Compound, Symmetry, System, Functional, Ionization energy [eV]
Sr3ZnPtO6 (strontium zinc platinum oxide), R-3c, "(01-12)-oriented surface, top layer O, then Sr, from the bulk band edges", DFT-HSE06, 5.91